Simulation summary

Within transition-state theory on RPBE with PBEsol's prefactor, one adsorbed S atom on an Rh(111) substrate (remark: the same calculation in r2SCAN+rVV10 missed its lab check on barriers) is found to have a k$_{hop}$ per path along the easiest direction (T = 25 °C) of 65000 s⁻¹, a k$_{hop}$ per path along the easiest direction (T = 100 °C) of 2.6e+06 s⁻¹, a k$_{hop}$ per path along the easiest direction (T = 250 °C) of 1.7e+08 s⁻¹ and a k$_{hop}$ per path along the easiest direction (T = 400 °C) of 1.8e+09 s⁻¹.
The reaction Sn(SCH3)2* + 2 F* → Sn vacancy + SnF2(SCH3)2(g) at a top Sn atom (originally bonded to 6 F) on SnF$_4$ (001) (1.65 nm² surface cell) was studied in r2SCAN+rVV10 (remark: not checked against measurements; a state may be metastable), where its ΔE$_{des}$ of the etch product equals 4.19 eV.
Within DFT (r2SCAN), He interstitial migration in zirconium disilicide (ZrSi$_2$) in Cmcm, no. 63 (highest saddle point on the [001] migration path, He adjacent to 2 Zr and 4 Si) is found to have a Bader charge on He of -0.15 e and a Bader atomic volume of helium of 3.8 Å3.
Within r2SCAN ΔSCF on HSE06 geometries, an Al atom (bonded to 4 O at 1.78 to 1.91 Å and 1 Al at 2.75 Å; 1.8 Å from the defect's centre; 4.0 Å into the amorphous Al2O3 from the interface) at an O vacancy (charge 0; 2.6 Å into the amorphous Al2O3 from the interface) in a stack of amorphous Al$_2$O$_3$ layer on beta-Ga$_2$O$_3$(-201) (remark: atoms' shifts narrowly missed their lab check; one small model of the interface; the glass has partly ordered; the frozen core made Al's shifts 12% off in test molecules) is found to have an Al 2p chemical shift relative to the same atom in the absence of the defect of -0.31 eV.